First-principles data

crystal  symmetry  theory  magnetic moment per atom [μ_B/atom]
PdPtS<sub>2</sub>  No. 84  DFT (r2SCAN)  0.0